Formula & Space group & System & Functional & Remark & Result & observed \\
\hline
Mg₂CaAs₂ & P3̄m1 & Mg-site Li (LiMg) & r²SCAN with HSE06 band edges & - & transition level above valence band (0/-1) 0.03 eV; transition level below conduction band (0/-1) 1.88 eV & - \\
CoB & Pnma & (100) surface, ending in Co over B & r2SCAN & - & outer atoms move out from slab middle (Co) -0.18 Å & - \\
YBi(AsO4)2 & I-4m2 & (110) surface, ending in 2 O over BiAs, from the bulk band edges & r2SCAN & - & electron affinity 3.86 eV & - \\
As₂Te₂S & R3̄m & neutral missing S atom (VS), in the sulfur-rich limit & r²SCAN+rVV10 & - & change of net moment 0.0 μB & - \\
(100)-oriented Ag₂GeTeS₂ surface & Imm2 & Ag₂GeTeS₂ termination above Ag₂GeTeS₂ & r²SCAN+rVV10 & - & tensile surface stress averaged over directions 0.4 N/m & - \\
(001)-oriented MgCaGe surface & Pnma & Ca termination above Ge, from the bulk band edges & r2SCAN & - & ionization energy 2.41 eV & - \\
PtLa₂BaO₅ & P4/mbm & Ba antisite on the La site (BaLa) & r²SCAN with HSE06 band edges & further charges may be stable & zero phonon line (electron capture at charge 0) 3.09 eV; relaxation energy (electron capture at charge 0) 0.66 eV; mean phonon energy (electron capture at charge 0) 70 meV; lower bound on the Huang Rhys factor (electron capture at charge 0) 9.4; classical barrier to nonradiative capture (electron capture at charge 0) 2.26 eV; emission peak if radiative (electron capture at charge 0) 2.44 eV & - \\
Ca₀.₅Sr₀.₅SnO₃ & Pnma & disordered solid solution & HSE06 & - & calculated band gap with spin-orbit coupling 3.82 eV; calculated least direct gap 4.01 eV; calculated gap bowing 0.16 eV & - \\
(101)-oriented FeCe₂BaS₅ surface & I4/mcm & a half layer of S termination above S, Ce and S, from the bulk band edges & r2SCAN & - & ionization energy 4.69 eV & - \\
RuY₂ & I4/mmm & - & r²SCAN+rVV10 & - & volume 24.9 Å³/atom & - \\
MgSr₂TeO₆ & C2/m & self-trapped hole polaron & r2SCAN & - & trapping energy 0.46 eV; level above valence band 1.66 eV; distortion energy 1.20 eV & - \\
(100)-oriented B3 zinc oxide surface & - & a half layer of Zn termination above O, from the bulk band edges & HSE06 & - & ionization energy 6.06 eV & ZnO (P63mc): ionisation energy 7.4 eV \\
magnetite (Fe3O4) & Fd-3m & - & r2SCAN & - & nearest neighbours (Fe–O) 1.88 Å & - \\
SnCdCu₂TeSe₃ & Cm & missing Se atom (VSe), 2a position (0.88, 0, 0.77), optimal growth conditions for forming this defect & r²SCAN+rVV10 with HSE06 band edges & further charges may be stable & formation energy with Fermi level in mid gap 1.20 eV & - \\
ilmenite-type zinc metatitanate & - & interstitial H atom (Hᵢ) & HSE06 & - & emission width at 300 K (hole capture at charge 0) 0.70 eV & - \\
(111̄)-oriented K₃BP₂ surface & C2/c & K termination above P & r²SCAN+rVV10 & - & outer atoms move out from slab middle (K) -0.30 Å & - \\
cubic gallium antimonide & - & Ga-site Be (BeGa) & HSE06 & - & net spin moment (charge -1) 0 μB & - \\
α-quartz SiO2 & P3221 & N on O's site next to interstitial Li & HSE06 & - & binding energy (positive if they attract) (Fermi level at the valence band's top) -1.17 eV; binding energy (positive if they attract) (Fermi level at mid-gap) 1.57 eV; binding energy (positive if they attract) (between neutral defects) 5.26 eV & - \\
Y₂OS₂ & P2₁/c & O-site N (NO), at the chemical potential limit most favorable to the defect & r²SCAN with HSE06 band edges & - & formation energy with Fermi level at valence band top (charge +3) 0.03 eV; formation energy with Fermi level at valence band top (charge +2) 0.24 eV; formation energy with Fermi level at valence band top (charge +1) 0.66 eV; formation energy with Fermi level at valence band top (charge -1) 2.53 eV & - \\
CoGa3 & P42/mnm & neutral Co vacancy, Co-rich & r2SCAN & - & unrelaxed formation energy 1.70 eV; change of net moment 0.0 μB & - \\
(111)-oriented MnCaF₆ surface & Fm3̄m & a half layer of Ca termination above 3 F & r²SCAN+U & - & empty surface states below conduction bottom 0.25 eV; tensile surface stress averaged over directions 0.5 N/m & - \\
InMg₂AgTe₄ & I4̄2m & Mg-site Fe (FeMg) & r²SCAN+rVV10 with HSE06 band edges & - & transition level above valence band (+1/0) 0.55 eV; transition level below conduction band (+1/0) 1.51 eV; transition level above valence band (0/-1) 1.75 eV; transition level below conduction band (0/-1) 0.30 eV & - \\
(111̄)-oriented CrSrF₆ surface & C2/m & 2 F termination above SrCrF₂, from the bulk band edges & HSE06 & - & electron affinity 6.88 eV & - \\
Mg₂SeO₃F₂ & Pnma & O-site Cl (ClO), multiplicity 4, Wyckoff letter c, fractional position 0.16, 0.25, 0.1 & HSE06 & - & transition level above valence band (+1/0) 3.06 eV; transition level below conduction band (+1/0) 3.75 eV; transition level above valence band (0/-1) 4.32 eV; transition level below conduction band (0/-1) 2.48 eV & - \\